First-principles data

When Ag4Tl4S6TeSe in P1 is calculated with PET-MAD-S 1.6 (machine-learned potential), the ΔE_f is -0.2 eV per atom. We ran DFT-PBEsol on Ta2WGe2 in P4/mbm and found that its ΔE_f is -0.2 eV per atom. We ran vdW-DF on TiW3Co8 in P3m1 (remark: doubtful: it includes the strain energy of another functional's geometry) and found that its ΔE_f is 0.0 eV per atom. When CsScCdCl6 in P312, no. 149 is calculated with MACE-MPA-0 (machine-learned potential), the ΔE_f is -1.9 eV per atom. We ran SCAN+rVV10 on ordered In0.8Al0.2P0.2Sb0.8 in Imm2, no. 44 (remark: doubtful: it includes the strain energy of another functional's geometry) and found that its ΔE_f is -0.2 eV per atom. When InGaAl4As4P2 in Cm, no. 8 is calculated with DFT-r2SCAN, the ΔE_f is -0.6 eV per atom. We ran OFR2 on PtFe15 in Pm-3m (remark: doubtful: it includes the strain energy of another functional's geometry) and found that its ΔE_f is 0.0 eV per atom. We ran PET-OMat-S (machine-learned potential) on AgFe2GaTe4 in Aem2, no. 39 (remark: not the ground state) and found that its ΔE_f is 0.0 eV per atom.